Crystal, System, Theory, Remark, Result
monoclinic HfO₂, "N_{O}–Ta_{Hf}, O site (4 × Hf, 2.14–2.25 Å), q = 0", r²SCAN, such values missed their lab check, "initial-state O 1s binding-energy shift from the perfect crystal (mean over 2 atoms 2.2 Å from the defect's centre, the lower in value of 2 sorts there) 0.10 eV; initial-state O 1s binding-energy shift from the perfect crystal (one atom 2.2 Å from the defect's centre, the higher in value of 2 sorts there) 0.31 eV; initial-state O 1s binding-energy shift from the perfect crystal (one atom 2.6 Å from the defect's centre) 0.40 eV; initial-state O 1s binding-energy shift from the perfect crystal (one atom 2.7 Å from the defect's centre) 0.22 eV; initial-state O 1s binding-energy shift from the perfect crystal (one atom 3.1 Å from the defect's centre) 0.06 eV; initial-state O 1s binding-energy shift from the perfect crystal (one atom 3.2 Å from the defect's centre) -0.02 eV"
Ru(0001) with an ordered (2×2) adlayer of hcp-site O at θ = 1/4, "reaction Si2Cl6 → SiCl3* + SiCl3* (dissociative adsorption; SiCl3 = trichlorosilyl), periodic surface cell, 1.01 nm²", r2SCAN+rVV10, not checked against measurements; a more strongly bound state lies off this path, adsorption energy before reaction (negative if bound) -1.73 eV